Simulation summary

| crystal | symmetry | system | theory | enthalpy of formation [eV per atom] |
|---|---|---|---|---|
| C2NbSi | P3m1 | P3m1 site ordering, fraction of unlike pairs = 12% | GGA-PBEsol | -0.02 |